DFT results

Na2HgO2 (I4/mmm) was studied in HSE06, where its total magnetic moment per atom equals 0.00 μ_B/atom.
Within r2SCAN, for the best-conducting or the mean polarisation, orthorhombic Ag₂Ta₃TeS₆ (No. 38) is found to have a lowest plasmon excitation energy (polarization-averaged or polarized along the best-conducting direction) of 0.82 eV.
Within r2SCAN, tetragonal Cs₂ZrSeCl₄ (No. 123) (remark: without LO-TO splitting) is found to have a maximum zone-center phonon frequency (no LO-TO splitting) of 282 cm-1.
orthorhombic Li₄In₂H (No. 65) was studied in r2SCAN+rVV10, where its volume per atom equals 15.7 Å³ per atom.